r2SCAN+rVV10 run on SbAs3Se6 [P2_1/m] finished: density = 5.31 g/cm³, energy above competing phases = 27 meV/atom, cohesive energy = 2.97 eV/atom
r²SCAN run on HfSn2GeO8 [I-42m] finished: density = 7.84 g/cm³, energy above competing phases = 81 meV/atom, cohesive energy = 5.56 eV/atom
r²SCAN run on copper monosulfide (CuS) [R-3m] finished: density = 4.54 g/cm³, energy above competing phases = 110 meV/atom, cohesive energy = 3.61 eV/atom, states at Fermi level = 0.63 per eV per atom [experiment: CuS (P63/mmc): cohesive energy 670.2 kJ/mol (298.15 K, atomisation enthalpy at 298 K); CuS (covellite, P63/mmc): density 4.64 g/cm³ (294.35 K, natural mineral)]
r²SCAN run on LiZn4AuSi4F30 [P-1] finished: density = 4.24 g/cm³, energy above competing phases = 13 meV/atom, cohesive energy = 4.17 eV/atom
OFR2 run on Ni8Zn3Ga3Sn10 [R3m] finished: density = 8.14 g/cm³, states at Fermi level = 0.34 per eV per atom
r²SCAN run on Hf4MoN5 [I4/m] finished: density = 12.88 g/cm³, energy above competing phases = 110 meV/atom, cohesive energy = 7.10 eV/atom, states at Fermi level = 0.22 per eV per atom
r2SCAN+rVV10 run on CuAt [F-43m] finished: density = 7.64 g/cm³, energy above competing phases = 61 meV/atom
r²SCAN run on ZnTa2O6 [P42/mnm] finished: density = 8.42 g/cm³, energy above competing phases = 7 meV/atom, cohesive energy = 6.61 eV/atom
GGA-PBEsol run on Ca4Cu2Te3 [P-3m1] finished: density = 4.62 g/cm³, energy above competing phases = 63 meV/atom, states at Fermi level = 0.13 per eV per atom
GGA-PBEsol run on Zr3Ta2Ga3C [P6_3/mcm] finished: density = 9.60 g/cm³, energy above competing phases = 46 meV/atom, states at Fermi level = 0.65 per eV per atom
r²SCAN run on GaZr2AsS2 [P-4m2] finished: density = 6.08 g/cm³, cohesive energy = 5.22 eV/atom, states at Fermi level = 0.125 per eV per atom
r²SCAN run on Ta26C27 [R-3m] finished: density = 13.98 g/cm³, energy above competing phases = 39 meV/atom, cohesive energy = 8.42 eV/atom, states at Fermi level = 0.26 per eV per atom
r²SCAN run on In3P6N13 [R3m] finished: density = 4.21 g/cm³, energy above competing phases = -16 meV/atom, cohesive energy = 4.55 eV/atom
r²SCAN run on BaRh4Al4 [P4/mmm] finished: density = 6.91 g/cm³, energy above competing phases = 185 meV/atom, cohesive energy = 5.09 eV/atom, states at Fermi level = 0.37 per eV per atom
r²SCAN run on rock-salt magnesium selenide finished: density = 4.18 g/cm³, energy above competing phases = 11 meV/atom, cohesive energy = 3.58 eV/atom [experiment: density 4.2 g/cm³ (rock salt); MgSe (phase not stated): cohesive energy 662 kJ/mol (heats of formation)]
r²SCAN run on CeZrC2 [R-3m] finished: density = 6.99 g/cm³, energy above competing phases = 124 meV/atom, cohesive energy = 6.76 eV/atom, states at Fermi level = 0.16 per eV per atom